According to rev-vdW-DF2, Ru(CH₃CH(CH₂)CH₃)Cl(CO)₃ on the Al termination of RuAl(100) has a Bader net charge Q_ads of -1.83 e, a ΔWF on adsorption, 1.61 nm² per adsorbate of 0.60 eV and a top harmonic vibrational frequency of the adsorbed species of 3014 cm⁻¹. At the rev-vdW-DF2 level, Ru(10-11) with adsorbed cyclo-C(CHC)CH(O)CHCHCHCH shows a Bader net charge Q_ads of -1.43 e, a ΔWF on adsorption, 0.93 nm² per adsorbate of -0.97 eV and a top harmonic vibrational frequency of the adsorbed species of 3091 cm⁻¹. According to rev-vdW-DF2, SiCl₂N(CH₃)₂/RuSi(110) (CsCl-type, Ru/Si-terminated) has a Bader net charge Q_ads of -0.02 e, a ΔWF on adsorption, 0.97 nm² per adsorbate of -0.16 eV and a top harmonic vibrational frequency of the adsorbed species of 3034 cm⁻¹. According to rev-vdW-DF2, the MoO₂(CH₃)Cl/Mo(111) adsorption system (remark: some starts fell apart, so it may be short-lived) has a Bader net charge Q_ads of -2.19 e, a ΔWF on adsorption, 1.2 nm² per adsorbate of 0.15 eV and a top harmonic vibrational frequency of the adsorbed species of 2825 cm⁻¹. According to r2SCAN+rVV10, GaMe3 adsorbed on bare θ-TaN(0001), ending in Ta (intact molecule, surface coverage 1.12 nm^-2) (remark: the surface is metastable, as it has a lower form; at best metastable, as a reacted form is lower in r2SCAN+rVV10) has a sum of the net atomic Bader charges over the adsorbate of -0.86 e and an adsorption-induced work function change of -0.86 eV. According to rev-vdW-DF2, CH3N(CH3)CH2CHN(CH3)CH3 adsorbed on Co(0001) has a Bader net charge Q_ads of -0.28 e, a ΔWF on adsorption, 0.85 nm² per adsorbate of -1.91 eV and a top harmonic vibrational frequency of the adsorbed species of 3007 cm⁻¹. At the r2SCAN+rVV10 level, RuCpEt(CO)2 adsorbed on α-cristobalite SiO2(101) with 4.9 single silanols per nm² (coverage 0.61 per nm², intact) shows a sum of the net atomic Bader charges over the adsorbate of 0.06 e and a vacuum energy level shift on adsorption of -0.49 eV. At the r2SCAN+rVV10 level, CF3COOH adsorbed on bare α-Al2O3(0001) (coverage 0.73 per nm², intact) (remark: at best metastable, as a reacted form is lower in r2SCAN+rVV10; a bond of the surface opens) shows a sum of the net atomic Bader charges over the adsorbate of -0.43 e and a vacuum energy level shift on adsorption of 0.61 eV. According to r2SCAN+rVV10, CF₄ adsorbate on Si(111) with a complete Si–CH₃ termination layer (intact molecule, surface coverage 0.87 nm^-2) has a sum of the net atomic Bader charges over the adsorbate of -0.02 e and a vacuum energy level shift on adsorption of -0.02 eV. At the rev-vdW-DF2 level, O-precovered Ir(111) (3.9 O per nm²) with adsorbed CHC (A = 1.03 nm²) shows a Bader net charge Q_ads of -0.40 e, a work function change upon adsorption, ΔΦ of -0.35 eV and a top harmonic vibrational frequency of the adsorbed species of 3146 cm⁻¹. According to r2SCAN+rVV10, WF₆ on the hydroxylated (0001) surface of hexagonal La₂O₃ carrying 10.0 OH groups per nm² (intact molecule, surface coverage 0.83 nm^-2) (remark: partly dissociated, with a bond stretched by over 18%; one of several forms of this termination; the surface is metastable, as it has a lower form; a bond of the surface opens) has a sum of the net atomic Bader charges over the adsorbate of -0.83 e and a vacuum energy level shift on adsorption of 1.24 eV. According to rev-vdW-DF2, adsorbed SiIOH on silicon-terminated MoSi₂(10-11) (hexagonal polymorph) has a Bader net charge Q_ads of -0.50 e, a ΔWF on adsorption, 1.07 nm² per adsorbate of -0.25 eV and a top harmonic vibrational frequency of the adsorbed species of 3508 cm⁻¹. According to r2SCAN+rVV10, SiHCl₃ on hydroxylated bixbyite Y₂O₃(111) with 3.1 bridging OH per nm² (intact molecule, surface coverage 0.52 nm^-2) (remark: at best metastable, as a reacted form is lower in r2SCAN+rVV10) has a sum of the net atomic Bader charges over the adsorbate of -0.06 e and a vacuum energy level shift on adsorption of 0.65 eV. According to r2SCAN+rVV10, Hf(NMe2)4 adsorbed on chlorinated monoclinic HfO2(-111), with 2.3 terminal Cl and 6.9 bridging Cl per nm² (intact molecule, surface coverage 0.76 nm^-2) has a sum of the net atomic Bader charges over the adsorbate of 0.05 e and a vacuum energy level shift on adsorption of -0.16 eV. According to r2SCAN+rVV10, (benzene)(1,3-cyclohexadiene)ruthenium adsorbed on bare α-MoO3(010) (intact molecule, surface coverage 0.77 nm^-2) (remark: the program warned about an electronic state; the gap nearly closes, so it's sensitive to the cell and method) has a sum of the net atomic Bader charges over the adsorbate of 0.96 e, a vacuum energy level shift on adsorption of -3.01 eV and an absolute Hirshfeld spin moment of the adsorbate of 1.00 μ_B. According to r2SCAN+rVV10, W(CO)6 adsorbed on chlorinated rutile TiO2(110), with 2.6 terminal Cl and 2.6 bridging Cl per nm² (coverage 0.87 per nm², intact) has a sum of the net atomic Bader charges over the adsorbate of 0.02 e and a vacuum energy level shift on adsorption of -0.53 eV. According to rev-vdW-DF2, Ti(cyclo[CCHCHCHCH])(CH3)2Cp adsorbed on Si-terminated C54-TiSi2(111) has a Bader net charge Q_ads of -0.75 e, a ΔWF on adsorption, 1.82 nm² per adsorbate of -0.34 eV and a top harmonic vibrational frequency of the adsorbed species of 3161 cm⁻¹. According to rev-vdW-DF2, SiHI on Si-terminated TaSi₂(10-12) has a Bader net charge Q_ads of -0.44 e, a ΔWF on adsorption, 1.53 nm² per adsorbate of 0.03 eV and a top harmonic vibrational frequency of the adsorbed species of 1451 cm⁻¹. At the rev-vdW-DF2 level, SiOC(CH3)(CHC(CH3)(O)) adsorbed on Co/Si-terminated CoSi(100) (remark: some starts fell apart, so it may be short-lived) shows a Bader net charge Q_ads of -0.64 e, a ΔWF on adsorption, 1.17 nm² per adsorbate of -0.44 eV and a top harmonic vibrational frequency of the adsorbed species of 3066 cm⁻¹. At the rev-vdW-DF2 level, CH3CH(CH3)NCHCNC(CH3)CH3 adsorbed on Si-terminated NiSi2(111) shows a Bader net charge Q_ads of -2.19 e, a ΔWF on adsorption, 1.54 nm² per adsorbate of -0.80 eV and a top harmonic vibrational frequency of the adsorbed species of 3022 cm⁻¹. According to rev-vdW-DF2, NHN adsorbed on HfN(100) exposing both Hf and N atoms (remark: the program warned about an electronic state) has a Bader net charge Q_ads of -1.17 e, a ΔWF on adsorption, 1.03 nm² per adsorbate of 0.18 eV and a top harmonic vibrational frequency of the adsorbed species of 3290 cm⁻¹. According to rev-vdW-DF2, SiBrI on Si-terminated tetragonal WSi₂(112) has a Bader net charge Q_ads of -0.12 e, a ΔWF on adsorption, 1.24 nm² per adsorbate of 0.24 eV and a top harmonic vibrational frequency of the adsorbed species of 427 cm⁻¹. At the r2SCAN+rVV10 level, hydroxylated wurtzite ZnO(10-10) with 3.0 terminal OH, 3.0 bridging OH and 3.0 H₂O per nm², with TiCl₄ adsorbed (intact molecule, surface coverage 0.75 nm^-2) (remark: partly dissociated, with a bond stretched by over 18%; a bond of the surface opens) shows a sum of the net atomic Bader charges over the adsorbate of -0.46 e and a vacuum energy level shift on adsorption of 1.09 eV. According to rev-vdW-DF2, CH₃C adspecies on the Al termination of CuAl₂(001) (theta phase) has a Bader net charge Q_ads of -1.98 e, a ΔWF on adsorption, 1.46 nm² per adsorbate of -0.01 eV and a top harmonic vibrational frequency of the adsorbed species of 2946 cm⁻¹. At the r2SCAN+rVV10 level, PH₃ on clean In₀.₅Ga₀.₅As(110) (intact molecule, surface coverage 0.69 nm^-2) (remark: the alloy is an ordered stand-in) shows a sum of the net atomic Bader charges over the adsorbate of 0.13 e and a vacuum energy level shift on adsorption of -0.48 eV. According to rev-vdW-DF2, Rh(111) with adsorbed cyclo-CCCH₂CHCHCHCH₂CH has a Bader net charge Q_ads of -0.42 e, a ΔWF on adsorption, 1.01 nm² per adsorbate of -1.03 eV and a top harmonic vibrational frequency of the adsorbed species of 3024 cm⁻¹. At the r2SCAN+rVV10 level, the TiCl₄/β-Mo₂N(001) adsorption system, bare surface (intact molecule, surface coverage 0.69 nm^-2) (remark: the surface is metastable, as it has a lower form) shows a sum of the net atomic Bader charges over the adsorbate of -0.99 e and an adsorption-induced work function change of 0.42 eV. At the rev-vdW-DF2 level, the H adatom on Si-terminated HfSi(210) (lattice parameters b < c < a) shows a Bader net charge Q_ads of -0.54 e, a ΔWF on adsorption, 1.07 nm² per adsorbate of -0.01 eV and a top harmonic vibrational frequency of the adsorbed species of 1331 cm⁻¹. According to r2SCAN+rVV10, AlCl₃ adsorbed on single-layer MoS₂ without a substrate (intact molecule, surface coverage 0.72 nm^-2) has a sum of the net atomic Bader charges over the adsorbate of 0.02 e and a vacuum energy level shift on adsorption of 0.67 eV. At the r2SCAN+rVV10 level, atomic Cl on the H-terminated Ge(110) surface, with every outermost Ge atom capped by one H (adsorbate density 0.74 nm^-2) (remark: a bond of the surface opens) shows a sum of the net atomic Bader charges over the adsorbate of -0.58 e, a vacuum energy level shift on adsorption of 0.49 eV and an absolute Hirshfeld spin moment of the adsorbate of 0.03 μ_B. At the rev-vdW-DF2 level, the CHC(CH)OH/Ni(111) adsorption system shows a Bader net charge Q_ads of -0.64 e, a ΔWF on adsorption, 0.85 nm² per adsorbate of -0.67 eV and a top harmonic vibrational frequency of the adsorbed species of 3622 cm⁻¹. At the rev-vdW-DF2 level, Ni(CH₂CHCH₂)(ads) on (Ni,Si)-terminated NiSi(111) (Si precoverage = 13.0 atoms/nm²) (A = 1.16 nm²) shows a Bader net charge Q_ads of -0.76 e, a work function change upon adsorption, ΔΦ of -0.36 eV and a top harmonic vibrational frequency of the adsorbed species of 3118 cm⁻¹.